optB88-vdW on rev-vdW-DF2 geometries predicts that an ordered monolayer of the amine C6H7N (R-NH2 → RNH2*, R = phenyl) on clean Cu(110) (grafting density 3.72 molecules/nm², 1 per simulation cell) (remark: not checked against measurements; noisy by about 0.05 eV) has a bare-substrate work function of 4.75 eV.
BEEF-vdW on rev-vdW-DF2 geometries predicts that an ordered monolayer of the phosphonic acid C8H19O3P (R-PO(OH)2 → RPO3H* + ½ H2, R = octyl) on bare Pt(111) (5 molecules per nm², 1 per cell) (remark: not checked against measurements) has a bare-substrate work function of 5.92 eV.
optB88-vdW on rev-vdW-DF2 geometries predicts that an ordered monolayer of the amine C18H39N (R-NH2 → RNH2*, R = octadecyl) on bare RuAl(110) (3.99 molecules per nm², 1 per cell) (remark: not checked against measurements; r2SCAN+rVV10's magnetism here may be an artefact; noisy by about 0.05 eV) has a bare-substrate work function of 4.92 eV.
rev-vdW-DF2 predicts that an ordered monolayer of the amine C6H7N (R-NH2 → RNH2*, R = phenyl) on clean Ta(110) (grafting density 4.35 molecules/nm², 2 per simulation cell) (remark: not checked against measurements) has a bare-substrate work function of 5.02 eV.
BEEF-vdW on rev-vdW-DF2 geometries predicts that an ordered monolayer of the thiol C11H22S (R-SH → RS* + ½ H2, R = undec-10-enyl) on clean Ag(111) (grafting density 3.97 molecules/nm², 2 per simulation cell) (remark: not checked against measurements) has a bare-substrate work function of 4.67 eV.
optB88-vdW on rev-vdW-DF2 geometries gives an ordered monolayer of the amine C12H27N (R-NH2 → RNH2*, R = dodecyl) on clean Rh(111) (grafting density 4.02 molecules/nm², 1 per simulation cell) (remark: not checked against measurements; noisy by about 0.05 eV) a bare-substrate work function of 5.46 eV.